At the r2SCAN level, L10 CuAu (remark: not checked against measurements; the lattice has imaginary phonons at 295 K in one or more functionals) shows a Cu-s fraction of the projected DOS at the Fermi energy of 17 %, a Cu p-state weight in the summed PDOS at EF of 12 %, a Cu d contribution to the projected density of states at the Fermi level of 20 %, an Au-s fraction of the projected DOS at the Fermi energy of 23 %, an Au p-state weight in the summed PDOS at EF of 11 % and an Au d contribution to the projected density of states at the Fermi level of 18 %.
At the rev-vdW-DF2 level, the reaction Ni(EtCp)* → Ni(cyclo[C(CHCH3)CHCHCHCH])* + H* on Ni/Si-terminated NiSi(111) (remark: this method missed its lab check; the barrier may be too low, as DFT didn't follow the whole path) shows an energy barrier for the surface reaction from the adsorbed initial state of 0.71 eV.
At the HSE06 level, N on O's site next to a vacancy of Zn in wurtzite ZnO (space group P63mc) (in its lowest form at each charge) (remark: not checked against measurements) shows a (-2/+1) transition level above the valence band of 1.88 eV, a pressure coefficient of the (+1/-2) transition level relative to the valence band maximum of -22 meV/GPa and a rate of change with pressure of EC − ET for the (+1/-2) level of 38 meV/GPa.
According to RPBE ΔSCF on r²SCAN+rVV10 geometries, a C atom (bonded to 3 H and C) of intact adsorbed EtCOOH on O-precovered Ru(0001) (0.25 ML, hcp sites, 2×2) (surface concentration Γ = 0.99 nm⁻²) (remark: not checked against measurements; the hole is probably overscreened in this small cell) has a C 1s binding energy shift relative to C bonded to 3 H and C in gas-phase propionic acid, after adding the work function of the adsorbate-free surface of -0.66 eV.
According to r²SCAN+rVV10, an initially pristine (10-10) surface of β-Si3N4 in which 4.5 nitrogen atoms per nm² have each been exchanged for 3 Cl (A = 1.32 nm² per surface cell) (remark: a rebuilt layer, which a real surface needn't reach) has an average Bader charge on added Cl atoms coordinated to 1 Si of -0.77 e and a ⟨d(Cl–Si)⟩ for added Cl bonded to 1 Si of 2.034 angstrom.
According to r²SCAN molecular dynamics, one impact of a neutral 15 eV Ar atom on Si(100)-(2×1), with one Br on each dimer atom (incident along the normal, aimed at a point 0.1 Å from the highest atom, which is Br, on a line that passes 0.10 Å from Br 2.1 Å above the top and 0.70 Å from Si at the top, slab at 0 K) (remark: not checked against measurements; one trajectory, not a mean) has a number of slab bonds that remain broken of 0.00.
At the harmonic transition-state theory on r²SCAN+rVV10//rev-vdW-DF2 level, the dissociation of adsorbed SiH2Cl2 into adsorbed SiHCl2 and H on Co/Si-terminated CoSi(100) with 8.5 preadsorbed Cl atoms per nm² (lateral cell area: 1.17 nm²) (remark: the same calculation in rev-vdW-DF2 missed its lab check on clean surfaces' barriers; the surface itself rearranges; the energy of spin polarization is rev-vdW-DF2's; getting through the layer probably has a higher barrier; the slab's lower magnetic state isn't used) shows a decadic logarithm of the reactive sticking coefficient at 300 °C in the absence of blocking by the layer of -11.1.
At the RPBE ΔSCF on r²SCAN+rVV10 geometries level, an N atom (bonded to 2 C and Ti; one of 4 alike) of gaseous tetrakis(dimethylamido)titanium (Ti(NMe2)4) (isolated gas-phase molecule) shows a N 1s binding energy (referenced to the vacuum level, calibrated to one measured line) of 402.77 eV and a XPS chemical shift of N 1s vs. N bonded to 3 H in NH3(g) of -2.75 eV.
At the r²SCAN with half a core hole level, an O atom (neighbours In at 2.07 Å (which has 5 O), In at 2.14 Å (5 O), In at 2.18 Å (5 O), In at 2.33 Å (6 O)) in In2O3 in the amorphous phase (quenched sample no. 4, free of defects, convolved with a 1 eV broadening function, energies calibrated on the observed peak of ZnO) (remark: such values missed their lab check; a learned potential made the glass) shows an O K-edge absorption threshold (taken at a cross-section of 0.25 Mb) of 531.53 eV, a normalized first moment of the O K-edge XAS spectrum over 528–548 eV of 538.39 eV, an O K-edge NEXAFS peak position (1st of 2) of 533.7 eV and an absorption peak position E_peak at the O K edge (peak 2 of 2) of 538.0 eV.
According to optB88-vdW//r²SCAN+rVV10, the reaction Hf(NEtMe)4 → C12H31HfN4* + H* (by C-H scission; Hf(NEtMe)4 = tetrakis(ethylmethylamido)hafnium) at a full inhibitor layer of ethanol (bound by EtOH → C2H5O* + ½ H2; 6.7 per nm²), less one molecule per cell, on bare W(110) (1.48 nm² cell) (remark: not checked against measurements; the reference layer relaxed to a lower form) has a transition-state energy relative to the separated reactants of 0.97 eV, a transition-state energy relative to the adsorbed state of 2.04 eV, a ΔETS = ETS(with inhibitor) − ETS(without inhibitor), best site on each surface of 3.70 eV and a ΔE_rxn (separated reactants → adsorbed products) of 0.05 eV.
According to ωB97M-V/SMD//B3LYP-D4, the wet-etch step in which aqueous OH⁻ breaks the Si-H bond of SiGe (modeled as the cluster SiH(GeH3)F-H) (3 extra explicit H2O, [etchant] = 1 M, associative pathway) (remark: this method missed its lab check; the change with temperature is unreliable; rough, as its top isn't a saddle) has a largest free energy barrier at 80 °C measured from the reactants or any preceding minimum of 54.0 kJ mol⁻¹ and a log10 of the per-bond transition state theory rate in s⁻¹ at 80 °C in 1 M etchant of 4.9.
At the HSE06+D3(BJ) level, an O vacancy near the interface of amorphous HfO2 on monolayer WS2 (3.2 Å into the amorphous HfO2 from interface 1, at a site bonded to 3 Hf) (remark: one site in one model; a lower structure may be missing; this method missed its lab check) shows an ε(+2/+1) − E_VBM (monolayer WS2) of 1.69 eV, a transition level below conduction band of monolayer WS2 (+2/+1) of 0.38 eV, a thermodynamic transition level ε(+2/+1) relative to the valence band maximum of amorphous HfO2 of 2.97 eV and an E_CBM(a-HfO2) − ε(+2/+1) of 2.59 eV.